[r2SCAN+rVV10] Na2HfSe3 in C2/m, No. 12: net moment = 0.00 μB/atom
[r2SCAN+rVV10] LaBiO2Te in C2/m: net moment = 0.00 μB/atom
[r2SCAN+rVV10] BaIn4 in I4/mmm, No. 139: net moment = 0.00 μB/atom
[r2SCAN+rVV10] Cs12Sn2Sb6O in P-3m1, No. 164: net moment = 0.00 μB/atom
[r2SCAN+rVV10] KSnClF2 in P21/m, No. 11: net moment = 0.00 μB/atom
[r2SCAN+rVV10] AlN in F-43m: net moment = 0.00 μB/atom
[DFT-r2SCAN] Ba3Pd2ZnP3 in P-62m, No. 189: net moment = 0.00 μB/atom
[DFT-r2SCAN] AsPO4 in P21, No. 4: net moment = 0.00 μB/atom
[r2SCAN+rVV10] Nd2ThN3 in Immm (remark: 4f moments left out): net moment = 0.00 μB/atom
[r2SCAN+rVV10] NaScSe2 in R-3m, No. 166: net moment = 0.00 μB/atom
[DFT-r2SCAN] NbNiAl in F-43m, No. 216: net moment = 0.00 μB/atom
[DFT-HSE06] defect chalcopyrite CdGa2S4 in I-4, No. 82: net moment = 0.00 μB/atom
[r2SCAN+rVV10] Ba2OTe in P4/nmm: net moment = 0.00 μB/atom
[HSE06+D3] Zn2SeIBr in Imm2, No. 44: net moment = 0.00 μB/atom
[DFT-PBEsol] Ba3Au in Immm, No. 71: net moment = 0.00 μB/atom
[DFT-r2SCAN] NaLiWO4 in Cmcm, No. 63: net moment = 0.00 μB/atom
[r2SCAN+rVV10] Cd7Te6I2 in P-4m2, No. 115: net moment = 0.00 μB/atom
[r2SCAN+rVV10] Cs3Mn2GeCl9 in Amm2: net moment = 0.00 μB/atom
[DFT-r2SCAN] LiSmP4O12 in C2/c (remark: 4f moments left out): net moment = 0.00 μB/atom
[DFT-r2SCAN] KNaB10C2 in I4mm, No. 107: net moment = 0.00 μB/atom
[r2SCAN+rVV10] CsBeCl3 in Pm-3m, No. 221: net moment = 0.00 μB/atom
[r2SCAN+rVV10] orthorhombic K3SbS4: net moment = 0.00 μB/atom
[r2SCAN+rVV10] Y2PtSe2 in R-3m, No. 166: net moment = 0.00 μB/atom
[DFT-r2SCAN] CaErGa in Pnma (remark: 4f moments left out): net moment = 0.00 μB/atom